Simulation summary

MnAlGe, (001) film, about 12 Å thick, with Mg for the outermost Al
functional: DFT-PBEsol
magnetic moment: 0.61 μB per atom

hcp Ni in P63/mmc
functional: DFT-PBEsol
remark: doubtful
magnetic moment: 0.63 μB per atom
experiment: Ni (fcc, Fm-3m): saturation moment per atom = 0.615 μB (0 K)

NbSn2S3Se3 in P3m1
functional: DFT-PBEsol
calculated bandgap energy: 0.00 eV

RuIr in P4/mmm, V_Ru^{0}, 32-atom cell, Ru-rich growth conditions
functional: PET-MAD-S 1.6 (machine-learned potential)
energy of formation: 1.69 eV

(11-20) hexagonal molybdenum monophosphide surface, 6.4 Å thin film
functional: DFT-PBEsol
surface energy: 2.67 J/m^2

ScCuSi in P-62m
functional: DFT-r2SCAN
remark: doubtful: it includes the strain energy of another functional's geometry
formation energy: -0.69 eV/atom

Bi4SeS in P-3m1
functional: PBE+D3(BJ)
cell length a: 4.124 Å
lattice parameter c: 23.79 Å

LiNiAl2 in Fm-3m, neutral Ni vacancy, 32-atom cell
functional: DFT-PBE
average outward displacement of the defect's nearest neighbors: 0.013 Å
maximum host-atom displacement: 0.031 Å

C15b HfNi5, Pd_Ni (16-fold site), 1 in every 20 substituted
functional: DFT-PBEsol
cell length a: 6.602 Å
average of the 16 shortest interatomic distances from the doping site: 2.787 Å
volume change per atom: 1.054 %

HfPtSe3Te in Pm
functional: r²SCAN+rVV10
average volume per atom: 24.9 Å³ per atom

GeSiN2O in Cm, V_O^{0} (next to 2 Ge), 30-atom cell, chemical potentials of the pure elements
functional: SevenNet-0 (machine-learned potential)
energy of formation: 3.67 eV

InGa2SbAs2 in P3m1
functional: DFT (LDA)
cell length a: 4.179 Å
lattice parameter c: 10.25 Å

(11-20) SnGe2Se2Te surface in P3m1, 4.2 Å thin film
functional: DFT-PBE
surface energy: 0.16 J/m^2

HfTiSe4 in P-3m1, vanadium at the Ti position, 1 in every 4 substituted
functional: PBE+D3(BJ)
cell length a: 3.593 Å
lattice parameter c: 11.88 Å
average of the 6 shortest interatomic distances from the doping site: 2.538 Å
volume change per atom: -0.831 %

MoSeS in C2/m, sheet, 2 layers
functional: optB86b-vdW
calculated direct gap E_g,dir: 1.457 eV

HfNbS4 in P-3m1, Hf_Nb^{0}, 24-atom cell, chemical potentials of the pure elements
functional: PBE+D3(BJ)
energy of formation: -1.63 eV

(010) Ca2PtZn surface in Amm2, 4.2 Å thin film
functional: DFT-PBE
surface energy: 0.61 J/m^2

B3 magnesium selenide
functional: rSCAN
formation energy: -1.47 eV/atom
experiment: MgSe (NaCl type (B1), Fm-3m): formation enthalpy = -1.41 eV/atom (298 K)

(100) Ni3Sn surface in Pmmn, 10.5 Å thin film
functional: DFT-r2SCAN
remark: doubtful
D(E) averaged from about 0.2 eV below to about 0.2 eV above E_F: 0.901 states/eV per atom

4H-carborundum, P_C (site 2 of 2), 1 in every 16 substituted
functional: DFT-PBE
cell length a: 3.132 Å
lattice parameter c: 10.26 Å
average of the 4 shortest interatomic distances from the doping site: 2.180 Å
volume change per atom: 3.819 %

Cs2NaInF6 double perovskite, Ca_Na, 1 in every 4 substituted
functional: SevenNet-0 (machine-learned potential)
energy of substitution: -2.94 eV

(11-20) Ge2SiC surface in R3m, 5.3 Å thin film
functional: DFT-PBE
workfunction: 4.49 eV

BaSnF6 (barium hexafluorostannate) in R-3, (11-20) face, 11.4 Å thin film
functional: PET-OMat-S (machine-learned potential)
surface energy: 0.18 J/m^2

Sc4Zr3O12 in R-3
functional: rigid-ion Morse (force field)
C44: 141.5 GPa
largest normal-mode wavenumber at the simulation cell's Brillouin-zone center: 860.2 cm⁻¹